Simulation summary

| Compound | Symmetry | Case | Functional | Remark | Result |
|---|---|---|---|---|---|
| ZrRb₂Cl₄Br₂ | C2/m, monoclinic | In_Zr, site fraction 1/4 | MS-B86bl | doubtful: it includes the strain energy of another functional's geometry | substitution energy 5.8 eV |
| ordered TiIn₀.₈Al₀.₂ | P4/mmm, tetragonal | (1 0 1) surface, film thickness 5.8 Å | GGA-PBEsol | - | calculated band gap 0.0 eV |
| CaAgAl6 | P4/mmm | Ga substituting for Al (4-fold site), 1 in 24 | r²SCAN | - | average DOS within approximately ±0.4 eV of the Fermi level 0.233 states/eV per atom |
| TaWV2S8 | P-6m2 | P substituting for S (site 4 of 4), 1 in 24 | HSE06+D3(BJ) | doubtful: the run may have ended in a false, metastable or unconverged electronic or spin state | substitution energy 2.2 eV |
| calcium iridium phosphide (CaIrP) | P2₁3, cubic | (0 0 1) surface, film thickness 12.3 Å | HSE06 | doubtful: it includes the strain energy of another functional's geometry | surface energy γ 1.5 J/m^2 |
| Sm₆O₆TeS₂ | P3̄1m, trigonal | - | SevenNet-0 (machine-learned potential) | - | G_VRH 46.90 GPa; E_Hill 121.1 GPa; maximum phonon frequency at Γ (simulation cell) 432.5 1/cm; ν_H 0.291; polycrystalline longitudinal sound velocity 4.777 km s⁻¹; aggregate shear-wave velocity V_S 2.593 km s⁻¹ |
| intermetallic Pd₉Sn₂Bi | P4/mmm, tetragonal | - | PET-OMAD-S (machine-learned potential) | - | G_VRH 52.49 GPa; E_Hill 141.4 GPa; C11 214.6 GPa; C12 125.1 GPa; C13 124.0 GPa; C33 209.3 GPa |
| iron silicide (Fe₂Si) | P3̄m1, trigonal | Cu_Fe (next to 3 Fe and 5 Si), site fraction 1/24 | HSE06 | doubtful: it includes the strain energy of another functional's geometry | substitution energy -0.3 eV |
| Ag₄SiGeTe₆ | Cm, monoclinic | - | HSE06 | - | cell volume per atom 31 Å3/atom |
| cesium lead tin telluride (Cs₂PbSn₂Te₄) | C2/m, monoclinic | - | r2SCAN+rVV10 | - | cell volume per atom 39 Å3/atom |
| zirconium platinum germanide (Zr₂PtGe₂) | P4/mbm, tetragonal | neutral V_Pt, supercell size: 30 atoms, reference: pure elements | HSE06 | doubtful: it includes the strain energy of another functional's geometry | ΔE_f 2.9 eV |
| barium strontium zinc arsenide (BaSrZnAs₂) | Cmc2₁, orthorhombic | neutral V_As (8-fold site), periodic cell with 30 atoms | HSE06 | - | calculated largest spacing between adjacent energy levels near the Fermi level 0.431 eV; calculated ε(lowest unoccupied) − ε(highest occupied) 0.251 eV; total spin moment m_s of the cell 1 μ_B; maximum local spin moment 0.112 μ_B |